{"compound": "clean Cu(111) surface", "system": "C atom (bonded to 3 H and C; one of 2 alike) of intact adsorbed HNEt2, adsorption density 1.14 nm⁻²", "method": "r²SCAN ΔSCF on r²SCAN+rVV10 geometries", "remark": "not checked against measurements", "initial-state part of the C 1s shift (relative to C bonded to 3 H and C in gaseous HNEt2, after adding the adsorbate-free surface's work function) [eV]": 1.39}
{"compound": "O(2×2)/Ru(0001) surface with hcp-site O at 1/4 ML coverage", "system": "C atom (bonded to 3 H and Al; one of 2 alike) of intact adsorbed AlMe2(OiPr), adsorption density 0.99 nm⁻²", "method": "r²SCAN ΔSCF on r²SCAN+rVV10 geometries", "remark": "not checked against measurements", "initial-state part of the C 1s shift (relative to C bonded to 3 H and Al in gaseous AlMe2(OiPr), after adding the adsorbate-free surface's work function) [eV]": 0.01}
{"compound": "bare C54-TiSi2(001)", "system": "C atom (bonded to H, 2 C and Co; one of 5 alike) of intact adsorbed CoCp(CO)2, coverage 0.64 per nm²", "method": "r²SCAN ΔSCF on r²SCAN+rVV10 geometries", "remark": "not checked against measurements; the thin slab distorts; the surface is metastable, as it has a lower form; at best metastable, as a reacted form is lower; a bond of the surface opens", "initial-state part of the C 1s shift (relative to C bonded to H, 2 C and Co in gaseous CoCp(CO)2, after adding the adsorbate-free surface's work function) [eV]": -0.08}
{"compound": "a-SiO₂ (4.1 OH/nm²)", "system": "C atom (in a molecule with no bond to the surface; bonded to O and Co; one of 6 alike) of intact adsorbed dicobalt hexacarbonyl tert-butylacetylene, adsorption density 0.69 nm⁻²", "method": "r²SCAN ΔSCF on r²SCAN+rVV10 geometries", "remark": "not checked against measurements; one small patch, and a learned potential made the glass; the surface is metastable, as it has a lower form", "initial-state part of the C 1s shift (relative to C bonded to O and Co in gaseous CCTBA, a mean over 6 such atoms) [eV]": 0.02}
{"compound": "Si2N2O", "space_group": "Cmc21", "system": "C on N's site next to C on N's site, charge +2, atom: C with 1 C at 1.42 Å and 3 Si at 1.88 to 1.94 Å, part of the defect", "method": "r²SCAN ΔSCF", "remark": "such values missed their lab check", "initial-state component of the C 1s XPS chemical shift, referenced to carbon substituting for nitrogen in the -1 charge state [eV]": 5.69}
{"compound": "SiO₂ on the (0001) and (000-1) surfaces of 4H-SiC", "system": "C atom (bonded to 4 Si at 1.79 to 1.86 Å; 2.5 Å from the defect's centre; 1.6 Å into the 4H-SiC from the interface at the Si face (0001) of 4H-SiC) at a C dangling bond (backed by three Si, a C adatom over a second-layer C) with N in place of the C (charge -1; spin moment 1 μB; 0.3 Å into the amorphous SiO2 from the interface at the Si face (0001) of 4H-SiC) in a stack", "method": "PBEsol ΔSCF on HSE06 geometries", "remark": "atoms' shifts narrowly missed their lab check; one small model of the interface; its carriers may lie in a trap of the stack's own; atoms move off their sites", "initial-state part of ΔEB(C 1s) w.r.t. the mean EB of interior sites in 4H-SiC with the defect absent [eV]": -1.26, "C 1s CLS, final-state part (ref. mean line inside defect-free 4H-SiC) [eV]": 0.10}
{"compound": "Si(111), with one F on each top Si atom", "system": "C atom (bonded to H and 2 C; one of 3 alike) of intact adsorbed pyridine, coverage 0.87 per nm²", "method": "r²SCAN ΔSCF on r²SCAN+rVV10 geometries", "remark": "not checked against measurements; an idealized termination", "initial-state part of the C 1s shift (relative to C bonded to H and 2 C in gaseous pyridine, a mean over 3 such atoms) [eV]": 2.59}
{"compound": "(111) surface of TiN with a full NH overlayer where the next nitrogen layer would lie", "system": "C atom (in C4H10AlO; bonded to H, O and 2 C) of the adsorbed product of the step N-H* + AlMe2(OiPr) → N-AlMe(OiPr)* + CH4, adsorption density 1.08 nm⁻²", "method": "r²SCAN ΔSCF on r²SCAN+rVV10 geometries", "remark": "not checked against measurements; an idealized termination; the product may have lower forms", "initial-state part of the C 1s shift (relative to C bonded to H, O and 2 C in gaseous AlMe2(OiPr), after adding the adsorbate-free surface's work function) [eV]": -0.94}